Calculated properties

gaseous SiHMe(OEt)⁺, singlet, cation of: ethoxohydrido(methyl)silicon / ωB97X-D3(BJ) / Hirshfeld charge on the Si atom: 0.76 e / Hirshfeld charge on the lone H on the central Si: 0.00 e / Hirshfeld charge on the methyl ligand: 0.13 e / Hirshfeld charge on the ethoxo ligand: 0.11 e
SF₆ on clean MgO(100), 0.71 intact molecules per nm² / rev-vdW-DF2//r2SCAN+rVV10 (remark: not checked against measurements) / adsorption energy (negative if bound): -0.17 eV
tetragonal (P42/nmc) ZrO₂ co-doped with Al on 12.5% and Si on 6.25% of the cation sites, with compensating vacancies on 3.12% of the O sites, stress-free, Zr₂₆Al₄Si₂O₆₂ SQS supercell, one configuration / GGA-PBEsol (remark: not checked against measurements) / mean optical permittivity: 5.15
reaction CO(OH)₂⁺(g) → HOCO₂(g) + H⁺(g), parent molecule: carbonic acid / ωB97M-V//ωB97X-D3(BJ) (remark: not checked against measurements) / dissociation energy at 0 K: 7.07 eV
fluorinated α-phase Al₂O₃(0001) with 10.2 F per square nanometre, reaction Al* + F* + HBr(g) → AlBr* + HF(g) at a top Al atom (originally bonded to 3 F and 3 O), surface: rebuilt, cell area: 1.37 nm² / HSE06-D3(BJ)//r2SCAN+rVV10 (remark: not checked against measurements; the starting site has a lower form; the surface has many rebuilt forms, and lower ones may exist) / reaction energy of the ligand's uptake: 0.06 eV
the gas-phase addition MoOF4 + H2O → Mo(OH)2F4 / CCSD(T)//ωB97X-D3(BJ) (remark: not checked against measurements; its basis overbinds saddles with such heavy atoms, so the barrier is probably too low) / activation enthalpy at 298 K (from separated reactants, singlet path): 117.1 kJ/mol
α-cristobalite SiO2(101) with 4.9 single silanols per nm², etch step (*O)2SiF2 + HF(g) → (*O)SiF3 + *OH (HF breaking the Si-O back bond; once the site has reacted with 1 HF), 1.63 nm² cell / ωB97M-V//r2SCAN+rVV10 with a CCSD(T) cluster correction (remark: r2SCAN+rVV10 missed its lab check on barriers; a higher saddle may lie on the way) / activation barrier (from the adsorbed state): 1.58 eV / transition-state energy (relative to the separated reactants): 1.01 eV / reverse barrier: 1.21 eV
GaAs (space group F-43m), 30° Shockley partial, Burgers vector 1/6⟨112⟩, line along ⟨110⟩, glide plane (111), core structure: glide set, with its core atoms paired along the line, dipole array with cores 19 Å apart / HSE06 on r2SCAN geometries (remark: not checked against measurements) / line energy (core, elastic and stacking fault parts, mean of the As and Ga cores): 0.394 eV/Å
non-crystalline InGaZnO₄, O atom (bonded to 1 In and 3 Zn; 2.70 Å from the defect) at interstitial H (charge -1; as H on metal; nearest metals Ga at 1.7 Å, Zn at 1.8 Å, Ga at 2.9 Å, Zn at 2.9 Å and Ga at 3.2 Å) / r²SCAN (remark: such values missed their lab check; a learned potential made the glass; usually not the lowest form at this charge) / quadrupole coupling C_Q of ¹⁷O: 2.05 MHz / field-gradient asymmetry η: 0.25
non-crystalline In₂O₃, O atom (bonded to 3 In; 2.92 Å from the defect) at an O vacancy holding one H (charge -1; as H on metal; the missing O was bonded to 3 In; nearest metals In at 1.8 Å, In at 1.9 Å, In at 2.2 Å, In at 3.5 Å and In at 3.5 Å) / r²SCAN (remark: not checked against measurements; a learned potential made the glass; it may ionize in a larger cell; metals trap two of the electrons, and in HSE06 such forms are almost never as stable as charge +1; without the cell's charged background, about 0.2 eV higher per unit of positive charge; with the core hole its sign may differ) / initial-state O 1s binding-energy shift (relative to its element's mean in the defect-free film): 0.10 eV / initial-state O 1s binding-energy shift (relative to the same atom without the defect): 0.21 eV
TiBr₄* + H* → TiBr₃* + HBr* over the Al-terminated γ-TiAl (110) surface / rev-vdW-DF2 (remark: this method puts whole depositions too far uphill) / reaction energy (each species adsorbed separately): 1.98 eV
a shorted capacitor of polar (Pca21) Hf0.5Zr0.5O2 (001) between W(110) electrodes, 8 cation planes thick, ordered alloy, bcc W strained to fit the film, abrupt single-domain model, polarization counted from cubic fluorite, with W in place of all the outermost cations and 1 O added for each outermost cation at its top interface / PBEsol on r2SCAN+rVV10 geometries (remark: not checked against measurements) / difference between the polarities in the two interfaces' mean electron barrier (polarized up minus down): -0.61 eV / energy difference between the polarities (polarized up minus down): -0.31 J/m²
polar o-phase (Pca21) ZrO₂ (011) film with 8 layers of metal ions and vacuum on both sides, biaxially strained by -1.5%, positive and negative faces capped with OH⁻ and H⁺ respectively, 1 of each per 37 Å² cell, polar axis [001] / one-shot HSE06 on r2SCAN+rVV10 orbitals and geometries (remark: this method missed its lab check; sensitive to the arrangement of H; the k-mesh can miss a band edge) / ionisation energy (from the bulk band edge, polarization's positive face): 7.92 eV / ionisation energy (from the bulk band edge, polarization's negative face): 7.04 eV
loss of one H atom from adsorbed CH₃CH(CH₃)N to the Ni/Si-terminated NiSi(111) surface, leaving CH₃C(CH₃)N* and H* / rev-vdW-DF2 (remark: this method missed its lab check) / activation barrier from the adsorbed reactant: 0.49 eV
wurtzite Al₀.₇₅Sc₀.₂₅N with 18.8% Be on the cation sublattice compensated by V_N on 6.25% of N sites, unstressed, one Al₂₇Sc₁₂Be₉N₄₅ SQS, +P to −P along the lowest unconstrained path located, 48 f.u. switched / r²SCAN (remark: not checked against measurements) / switching barrier: 35.6 meV per formula unit
layer of (001)-oriented m-HfO₂ with an amorphous SiO₂ underlayer, O atom (bonded to 4 Hf at 2.10 to 2.45 Å; 2.4 Å from the defect's centre; 2.5 Å into the monoclinic HfO2 from the interface) at an O vacancy (charge +1; spin moment 1 μB; 1.5 Å into the monoclinic HfO2 from the interface) in a stack / PBEsol ΔSCF on HSE06 geometries (remark: atoms' shifts narrowly missed their lab check; one small model of the interface; the mean of any spin-split line) / core-level O 1s binding-energy shift (relative to the same atom without the defect): 0.46 eV
clean (101̄0) surface of GaN, reaction MoO2Cl2 → MoO2Cl* + Cl* (dissociative adsorption), in-plane supercell area 0.99 nm² / r2SCAN+rVV10 (remark: this method missed its lab check on barriers; a higher saddle may lie on the way; the saddle covers only a later part of the step; the saddle may be that of another motion) / activation barrier (from the start of the path): 0.50 eV / transition-state energy (relative to the separated reactants): -3.10 eV / reverse barrier: 0.44 eV
pristine Mo(110), reaction Ru(EtCp)2 → C14H17Ru* + H* (by C-H scission; Ru(EtCp)2 = bis(ethylcyclopentadienyl)ruthenium), in-plane cell area 1.12 nm² / RPBE//r2SCAN+rVV10 (remark: not checked against measurements) / reaction energy (from the separated reactants to the adsorbed products, with the surface annealed): -1.05 eV
column-ordered B-substituted AlN (25% of cations, whole columns along c) in the layered hexagonal structure with the buckling fixed at zero, unstrained Al₃₆B₁₂N₄₈ supercell / HSE06 on r2SCAN+rVV10 geometries (remark: not checked against measurements) / highest filled level relative to the wurtzite phase's (aligned at the anions): 2.28 eV / lowest empty level relative to the wurtzite phase's (aligned at the anions): -0.71 eV
gas-phase dissociation In(allyl)Me2 → In(allyl)Me + CH3 / B2GP-PLYP-D3(BJ)//ωB97X-D3(BJ) (remark: not checked against measurements) / bond dissociation energy at 0 K: 2.57 eV
monoclinic hafnia (space group #14), V_O-V_O pair, charge -3, spin 1/2, on the O site with 4 Hf at a mean 2.20 Å and the O site with 4 Hf at a mean 2.20 Å, about Ci symmetry, nucleus: Hf with 5 O at 2.09 to 2.38 Å, 3.17 Å from the atom with the most spin, mean of 2 alike / PBEsol on HSE06 geometries / net spin on the atom (in its Voronoi cell): 0.128 electrons
wurtzite AlN (space group P63mc), Zr on Al's site, charge +1, atom: N with 4 Al at 1.91 to 1.96 Å and 1 Zr at 2.91 Å, 2.9 Å from the defect / PBEsol ΔSCF on r2SCAN geometries (remark: such values missed their lab check) / core-level N 1s binding-energy shift (relative to the perfect crystal): 0.77 eV
clean (001) surface of C54-TiSi₂, reaction SiMe3(NMe2) → C5H14NSi* + H* (by C-H scission; SiMe3(NMe2) = (dimethylamino)trimethylsilane), in-plane cell area 1.57 nm² / rev-vdW-DF2//r2SCAN+rVV10 (remark: r2SCAN+rVV10 missed its lab check on barriers; includes a rearrangement of the surface; the slab has a lower form) / activation barrier (from the adsorbed state): 0.77 eV
Nb₄N₅ (space group #87) / rev-vdW-DF2 (remark: not checked against measurements) / energy of formation: -1.2 eV/atom